HSE06 predicts that LiSm2SbO6 [P21/c] (remark: 4f levels left out) has a theoretical direct band gap of 6.24 eV.

r²SCAN gives monoclinic YBi3O6 [C2] a theoretical direct band gap of 2.72 eV.

HSE06 gives triclinic ZnGa3ON3 [P1] a theoretical direct band gap of 2.65 eV and a theoretical electronic band gap E_g with SOC included of 2.65 eV.

HSE06 gives monoclinic KGe5P7 [P2/m] a theoretical direct band gap of 0.87 eV.